DFT results

| Compound | Symmetry | Case | Method | Remark | Result |
|---|---|---|---|---|---|
| SiCl4 adsorbed on Si-terminated PtSi(011) (axes b < a < c) precovered with 10.1 Pt per nm² | - | 1.58 nm² cell | rev-vdW-DF2 | - | q_Bader(ads) 0.04 e; adsorption-induced work function change -0.40 eV; maximum harmonic vibrational wavenumber of the adsorbate 600 1/cm |
| (101) surface of α-cristobalite SiO2 bearing 2.4 trimethylsiloxy and 2.4 OH groups per square nanometer | - | surface C atom (bonded to 3 H, and to C of the adsorbate; 1.3 Å below the adsorbate-free surface's top heavy atom) beside reacted C2H2 (turned into C3H5 (with CH3 from the slab, on Si)), adsorption density 0.61 nm⁻² | r2SCAN ΔSCF on r2SCAN+rVV10 geometries | its lab check passed, but had no case like this; one of several forms of this termination; other products may be lower | C 1s core ionization energy (relative to the vacuum level of the surface with no adsorbate, calibrated using one experimental peak) 289.34 eV |
| fcc Cu Σ3(111)[1-10] symmetrical tilt grain boundary with Te solute | - | 1 solute atom per 0.66 nm² | GGA-PBEsol | the same calculation in r2SCAN missed its lab check | impurity segregation energy from substitutional solution in bulk copper, energetically most favourable site (negative if bound) 0.01 eV |
| hydroxylated α-Al2O3(1-102) slab bearing 4.1 terminal and 4.1 bridged OH per square nanometer of surface | - | band of the O-H stretch of hydrogen-bonded OH bonded to three Al (the 3rd highest in wavenumber of 3 such; one mode per cell) at the reacting site after the step O-H* + SiMe3(NMe2) → O-SiMe3* + HNMe2, supercell cross-section 1.2 nm² | rev-vdW-DF2 | such values missed their lab check in r2SCAN+rVV10; the product may have lower forms | vibrational frequency in the harmonic approximation 2643 1/cm |
| GaAlAs2:Be (P-4m2, 12.5% of Ga sites, [Be] = 1.4×10²¹ cm⁻³) | - | ordered alloy, periodically repeated neutral dopants, lattice constants fixed at the undoped r2SCAN values, no SOC | LAK on r2SCAN geometries | not checked against measurements | ΔE_V on doping (host-core aligned) 0.107 eV; valence-band-edge spectral weight after doping 99 %; fraction of the valence band edge state on beryllium 1.3 %; host-core-aligned shift of the conduction band minimum (CBM) with doping 0.165 eV; spectral weight retained by the conduction band edge 96 %; beryllium character of the conduction band edge 2.0 % |
| β-Si3N4 | - | Hf_Si-Si_N associate, charge 0, spin 1/2, on the N site with 3 Si at a mean 1.74 Å, about C1 symmetry, nucleus: Si with 1 N at 2.03 Å and 2 Si at 2.34 to 2.35 Å, part of the defect and with the most spin | PBEsol on HSE06 geometries | - | Voronoi atomic spin population ρ 0.394 electrons |
| zinc-blende GaP | No. 216 | Te_P-V_P associate, charge +1, spin 1/2, about C1 symmetry, nucleus: Ga with 3 P at 2.37 to 2.38 Å, with the most spin | HSE | this charge is never the stable one; the isotropic part lacks core polarization | A_iso(⁶⁹Ga) 1672 MHz; ⁶⁹Ga anisotropic hyperfine parameter b (A∥ = a + 2b) 74.5 MHz |
| surface reaction Hf(NH)I3_ads → HfI3_ads + NH_ads at the Hf/N-terminated (100) surface of HfN | - | - | r2SCAN+rVV10//rev-vdW-DF2 | this method puts whole depositions too far uphill | reaction energy E_rxn, non-interacting separate adsorbates 2.12 eV |
| SiO2 layer on the 4H-SiC(11-20) surface | - | C atom (bonded to 1 H at 1.09 Å and 3 Si at 1.86 Å; bonded to the added H; 2.2 Å into the 4H-SiC from the interface) at a Si vacancy with added 2 H (charge -2; 2.2 Å into the 4H-SiC from the interface) in a stack | HSE06 ΔSCF | atoms' shifts narrowly missed their lab check; one small model of the interface | C 1s XPS peak shift toward higher binding energy relative to the mean line inside defect-free 4H-SiC -1.17 eV |
| cubic Ni3Si | No. 221 | interstitial Au (Au_i) diffusion | r²SCAN | - | Bader charge on Au in the most stable configuration -0.60 e; magnetic moment of Au in the lowest-energy state 0 μB; ΔV_rel (ground state) 26.3 Å^3; minimum Au-Ni distance in the ground state 2.55 Å; minimum Au-Si distance in the ground state 2.62 Å |
| 2H-AlN | - | B_Al-Be_Al associate, charge 0, spin 1/2, about C1 symmetry, nucleus: Al with 4 N at 1.86 to 1.96 Å, 1.96 Å from the atom with the most spin | HSE | the isotropic part lacks core polarization | ²⁷Al principal hyperfine constant A_ii (smallest in magnitude) -21.8 MHz; intermediate-magnitude principal component of A(²⁷Al) -24.5 MHz; largest-magnitude principal component of A(²⁷Al) -25.2 MHz |
| diamond-cubic Ge | No. 227 | C_Ge-V_Ge associate, at the measured lattice, charge -2, spin 1, about Cs symmetry, nucleus: C with 3 Ge at 1.99 to 2.00 Å, part of the defect and with the most spin | PBEsol on HSE06 geometries | - | ¹³C Fermi contact term a 21.7 MHz; anisotropic ¹³C HFC A_aniso (A∥ = A_iso + 2A_aniso) 14.4 MHz; Voronoi atomic spin population ρ 0.345 electrons |
| transition state for diffusion of H into the Ni-terminated δ-Ni2Si(100) surface | - | axes b < a < c, the most weakly bound atom of an adsorbed layer of 9.6 H atoms/nm² (5 per cell), with the others left on the surface, between its most stable site on the surface and that up to 2.15 Å deep | rev-vdW-DF2 | - | largest shift in a host atom's position caused by all hydrogen atoms in the cell 0.44 Å; substrate deformation energy per supercell caused by all its H atoms 1.01 eV |
| amorphous gallium zinc oxide with an atomic Ga:Zn ratio of 1:2 | - | O atom (bonded to 1 Ga and 2 Zn; 3.36 Å from the defect) at an O vacancy (charge +2; the missing O was bonded to 1 Ga and 3 Zn; nearest metals Ga at 2.1 Å, Zn at 2.3 Å, Zn at 2.4 Å, Zn at 2.5 Å and Zn at 3.2 Å) | HSE06 on r2SCAN geometries | such values missed their lab check; a learned potential made the glass | C_Q (e²qQ/h) of ¹⁷O 4.89 MHz |
| AuAl2 | Fm-3m | Cr on Au's site, rich limits set by the pure elements or spontaneous vacancies, ignoring other compounds | PBEsol on r2SCAN geometries | not checked against measurements | solution energy of Cr under Au-rich conditions, relative to bulk Cr 3.29 eV; solution energy of Cr under Al-rich conditions, relative to bulk Cr 1.94 eV |
| a bilayer of H-MoSeTe (Se-Mo-Te from the bottom) in AbA CbC stacking | - | sites lettered from the bottom, anions in capitals | HSE06-D3(BJ) on r2SCAN+rVV10 geometries | not checked against measurements | electrostatic potential jump from the vacuum below to the vacuum above 1483.7 mV |